SrCaMgP2 (space group Cmc21); HSE06; unit-cell edge length a: 4.264 angstrom; lattice parameter b: 16.57 angstrom; unit-cell parameter c: 7.053 angstrom; crystal density: 2.853 g/cm3; average nearest-neighbor distance: 2.735 angstrom; separation of the closest pair of atoms: 2.542 angstrom
PbCs2BrI3 (1 0 0) surface (space group Immm), 8.8 Å thick layer; PBEsol; calculated bandgap: 1.76 eV
Ga7N3P4 (space group Cm); HSE06; calculated energy gap between occupied and unoccupied states: 0.000 eV
ordered Hf0.5Ti0.5SSe (space group Pm), nanosheet, 2-layer slab; r2SCAN+D3(BJ); calculated bandgap: 0.37 eV
MoHf4C5 (space group R-3m); PBEsol; average DOS within approximately ±0.4 eV of the Fermi level: 0.226 states/eV per atom
VSnS4 (space group P21/c); PBEsol; min. optical phonon freq. at Γ (imag. as negative): 43.13 cm⁻¹
Ge4SSe3 (space group Pc), Sb substituting for Se (site 2 of 3), 1 in 12; rVV10; substitution energy E_sub: 1.56 eV
indium germanate (space group I41/amd), bismuth substituting for indium, 1 of 8 replaced; HSE06; calculated widest DOS gap near the Fermi level E_F: 2.855 eV; calculated energy gap between occupied and unoccupied states: 2.855 eV; vs expt.: undoped In2Ge2O7 (C2/m): band gap = 4.43 eV